hydroxylated α-cristobalite SiO2(101) (single silanols, 4.9 OH/nm²), band of the Si-O stretch of OH bonded to Si (mixed with the motion of the slab's own bonds; the higher in wavenumber of 2 such; 2 modes per cell) at the reacting site before the step O-HfCl3* + glycol → O-HfCl2(OCH2CH2OH)* + HCl (earlier: HfCl4 binds at O-H and loses Cl as HCl), simulation cell of 1.6 nm² | r2SCAN+rVV10 (remark: such values missed their lab check in r2SCAN+rVV10) | harmonic freq. (intensity-weighted avg.): 983 1/cm | harmonic wavenumber with deuterium substituted for hydrogen: 960 1/cm
2H-aluminum nitride, nitrogen self-interstitial adjacent to an yttrium-for-aluminum substitution (N_i–Y_Al), charge +1, spin 1, about C1 symmetry, nucleus: Y with 6 N at 2.14 to 2.64 Å, part of the defect, 2.31 Å from the atom with the most spin | r2SCAN on HSE06 geometries | local spin population from Voronoi analysis: 0.047 electrons
HCOOH(ads) → HCOO(ads) + H(ads) on Ru(0001) at a C2H5 precoverage of 4.9 nm⁻², A = 1.02 nm² | optB88-vdW//rev-vdW-DF2 (remark: not checked against measurements; the layer has a lower arrangement that the search missed; the search may have missed a lower arrangement of the layer) | reaction energy at infinite separation of the adsorbed species: -1.30 eV
corundum (alumina), copper interstitial defect adjacent to a magnesium-for-aluminum substitution (Cu_i–Mg_Al), charge +1, spin 1/2, about C1 symmetry, nucleus: O with 3 Al at 1.87 to 2.08 Å, 1 Cu at 1.94 Å and 1 Mg at 2.08 Å, 1.94 Å from the atom with the most spin | r2SCAN on HSE06 geometries (remark: the sign means little, as η is near 1) | ¹⁷O NQCC: -2.37 MHz
amorphous 3:2:1 indium-gallium-zinc oxide, hydroxyl's H at interstitial H (charge -1; with two electrons trapped on metals) | HSE06 on r2SCAN geometries (remark: such values missed their lab check, which had only other elements; a learned potential made the glass; most sites may ionize in a larger cell; some sites aren't minima in HSE06; some sites include a lasting rearrangement of the glass; most sites are probably less stable than at charge +1) | arithmetic mean of the ²H C_Q magnitudes at 32 sites: 0.239 MHz | ²H nuclear quadrupole coupling constant C_Q (absolute value, minimum over 32 sites): 0.138 MHz | highest absolute value of C_Q(²H) across 32 sites: 0.304 MHz | site-to-site variation in the absolute ²H quadrupole coupling constant C_Q (1σ, 32 sites): 0.050 MHz | arithmetic mean of the ²H C_Q magnitudes at the 9 sites where the O carrying the H is bound to 2 In and 1 Ga: 0.220 MHz | arithmetic mean of the ²H C_Q magnitudes at the 3 sites where the O carrying the H is bound to 2 In and 1 Zn: 0.272 MHz
hydroxylated monoclinic HfO2(001), with 7.6 bridging OH per nm², band of the antisymmetric Hf-O stretch of OH bonded to three Hf (mixed with the antisymmetric Hf-O stretch of OH bonded to two Hf; one mode per cell) at the reacting site after the step O-H* + HfCl4 → O-HfCl3* + HCl, 1.1 nm² cell | r2SCAN+rVV10 (remark: the product may have lower forms) | ⟨d⟩ of the stretching bonds: 2.221 Å | Cartesian IFC between the bonded atoms in the bond direction: 3.9 eV/Å²
hexagonal niobium disilicide (NbSi2) (P6_222), boron interstitial defect (B_i), lowest-energy site, B coordinated by 4 Si and 4 Nb, B from B2H6 with H2 as by-product | RPBE on rescaled r2SCAN geometries (remark: not checked against measurements) | heat of solution without zero-point correction: 1.14 eV | energy of solution corrected for zero-point vibrations using r2SCAN frequencies: 0.82 eV
loss of one O atom from adsorbed IrO(CH2CHCH2) to the Ir(100) surface, leaving Ir(CH2CHCH2)* and O* | optB88-vdW//rev-vdW-DF2 (remark: the same calculation in rev-vdW-DF2 missed its lab check) | forward barrier Ea,fwd, referenced to the adsorbed reactant: 0.68 eV
rhombohedral Al5Mo (R-3c), rearranged defect that began as C on Al's site, relaxed from the 12c Al position | RPBE (remark: not checked against measurements; a host atom left its site as it relaxed) | formation energy above that of the most favorable C site, at the Al-rich extreme where the formation energy of a native defect falls to zero: 1.29 eV | formation energy above that of the most favorable C site, at the Mo-rich extreme where the formation energy of a native defect falls to zero: 0.62 eV | E_f − E_f,min for C sites at mid-range chemical potentials: 0.87 eV
wurtzite zinc oxide (P6_3mc), lithium interstitial defect adjacent to a copper-for-zinc substitution (Li_i–Cu_Zn), charge 0, Cs symmetry, local vibrational mode: the 3rd highest of 7 | r2SCAN (remark: its lab check passed, but had no case like this) | ω_harm: 629 1/cm | ω_harm (⁶Li substituted for ⁷Li at the defect Li): 642 1/cm | harmonic wavenumber after ¹⁶O → ¹⁸O isotopic substitution of one oxygen atom 2.13 Å from the defect's lithium: 614 1/cm
hexagonal hafnium diboride (HfB2) (P6/mmm), osmium hopping between interstitial positions | r2SCAN (remark: not checked against measurements) | migration barrier within the (001) plane: 3.62 eV | upper bound on the migration barrier for three-dimensional diffusion: 4.26 eV | true interstitial energy above the ground-state configuration on a host lattice site: 3.04 eV | migration barrier for purely interstitial diffusion, without occupying a host lattice site: 0.58 eV
the second transition state in the aqueous cleavage of the Ge-O bond of Ge(GeH3)2(OH)-OGeH3 (a cluster model of germanium's native oxide) by HCl, 3 further explicit waters, etchant at 1 mol/L, its parts already together, associative path; at this point: Ge-O breaks | ωB97M-V/SMD//B3LYP-D4 | Wiberg bond order (WBO) of the germanium–oxygen bond to the leaving group: 0.18 | intrinsic atomic orbital (IAO) charge on the Ge center: 0.75 e | IAO partial charge of the leaving oxygen atom: -0.80 e